When Rb5Cl2F3 (space group #12) is calculated with r²SCAN+rVV10, the nearest neighbours (Rb–F) is 2.68 Å and the nearest neighbours (Rb–Cl) is 3.26 Å.

When K3Cu2Br7 (space group I4/mmm) is calculated with r²SCAN+U+rVV10, the nearest neighbours (Cu–Br) is 2.52 Å and the nearest neighbours (K–Br) is 3.24 Å.

When Hf3FeRu4 (space group #123) is calculated with DFT (r2SCAN), the nearest neighbours (Fe–Ru) is 2.67 Å and the nearest neighbours (Hf–Ru) is 2.75 Å.

We ran DFT (r2SCAN) on Sc2ZnGa3 (space group #69) and found that its nearest neighbours (Zn–Ga) is 2.44 Å and its nearest neighbours (Sc–Ga) is 2.96 Å.

When RbPSe2S (space group Immm) is calculated with r²SCAN+rVV10, the nearest neighbours (P–Se) is 2.13 Å, the nearest neighbours (P–S) is 2.15 Å and the nearest neighbours (Rb–Se) is 3.61 Å.

When LaZr2Pt2 (space group I4/mmm) is calculated with DFT (r2SCAN), the nearest neighbours (Pt–Pt) is 2.69 Å, the nearest neighbours (Zr–Pt) is 2.70 Å and the nearest neighbours (La–Pt) is 3.56 Å.

When ReH7C2O5 (space group #2) is calculated with r²SCAN+rVV10, the nearest neighbours (H–O) is 0.98 Å, the nearest neighbours (H–C) is 1.09 Å, the nearest neighbours (C–O) is 1.44 Å and the nearest neighbours (Re–O) is 1.71 Å.

We ran DFT (r2SCAN) on BaAu4Al8Si (space group #139) and found that its nearest neighbours (Au–Al) is 2.60 Å, its nearest neighbours (Al–Si) is 2.62 Å and its nearest neighbours (Ba–Si) is 3.34 Å.

We ran DFT (r2SCAN) on NaTlTiO3 (space group #15) and found that its nearest neighbours (Ti–O) is 1.78 Å, its nearest neighbours (Na–O) is 2.32 Å and its nearest neighbours (Tl–O) is 2.80 Å.

When CeNiP2 (space group I-4m2) is calculated with DFT (r2SCAN), the nearest neighbours (Ni–P) is 2.25 Å and the nearest neighbours (Ce–Ni) is 2.97 Å.

When Ca6Pd5In (space group #71) is calculated with DFT (r2SCAN), the nearest neighbours (Ca–Pd) is 3.01 Å and the nearest neighbours (Ca–In) is 3.17 Å.

When ZrTi2C3 (space group P-3m1) is calculated with DFT (r2SCAN), the nearest neighbours (Ti–C) is 2.20 Å and the nearest neighbours (Zr–C) is 2.30 Å.

We ran DFT (r2SCAN) on Zr2Rh3Cu (space group P-3m1) and found that its nearest neighbours (Zr–Rh) is 2.66 Å and its nearest neighbours (Rh–Cu) is 2.71 Å.

We ran DFT (r2SCAN) on La3Rh2PdIn3 (space group #189) and found that its nearest neighbours (Pd–In) is 2.81 Å, its nearest neighbours (Rh–In) is 2.95 Å and its nearest neighbours (La–Rh) is 3.10 Å.

When C6H6NNaO3S (space group #14) is calculated with r²SCAN+rVV10, the nearest neighbours (N–H) is 1.01 Å, the nearest neighbours (C–H) is 1.08 Å, the nearest neighbours (C–C) is 1.38 Å, the nearest neighbours (C–N) is 1.38 Å, the nearest neighbours (O–S) is 1.46 Å and the nearest neighbours (Na–O) is 2.27 Å.

We ran r²SCAN+rVV10 on NaPb2InI6 (space group #146) and found that its nearest neighbours (Na–I) is 3.17 Å, its nearest neighbours (Pb–I) is 3.18 Å and its nearest neighbours (In–I) is 3.36 Å.

When La2Ni5Ga4 (space group Fmmm) is calculated with DFT (r2SCAN), the nearest neighbours (Ni–Ga) is 2.38 Å and the nearest neighbours (La–Ga) is 3.12 Å.

We ran DFT (r2SCAN) on Li2CrS3 (space group #15) and found that its nearest neighbours (Cr–S) is 2.37 Å and its nearest neighbours (Li–S) is 2.47 Å.

When alpha-Ti6Sn5 is calculated with DFT (r2SCAN), the nearest neighbours (Ti–Ti) is 2.68 Å, the nearest neighbours (Ti–Sn) is 2.78 Å and the nearest neighbours (Sn–Sn) is 2.80 Å.

We ran DFT (r2SCAN) on Sr2AgSn3 (space group Fmmm) and found that its nearest neighbours (Ag–Sn) is 2.68 Å and its nearest neighbours (Sr–Sn) is 3.61 Å.

When K2DyBiSe4 (space group P2/m) is calculated with r²SCAN+rVV10, the nearest neighbours (Dy–Se) is 2.88 Å, the nearest neighbours (Bi–Se) is 2.94 Å and the nearest neighbours (K–Se) is 3.25 Å.

When KTl3(CO3)4 (space group #155) is calculated with DFT (r2SCAN), the nearest neighbours (C–O) is 1.27 Å, the nearest neighbours (Tl–O) is 2.37 Å and the nearest neighbours (K–O) is 2.66 Å.

We ran r²SCAN+U on Sr4Fe3O10 (space group #139) and found that its nearest neighbours (Fe–O) is 1.92 Å and its nearest neighbours (Sr–O) is 2.50 Å.

When IrCu5Zn6 (space group Cmmm) is calculated with DFT (r2SCAN), the nearest neighbours (Cu–Zn) is 2.56 Å and the nearest neighbours (Ir–Zn) is 2.61 Å.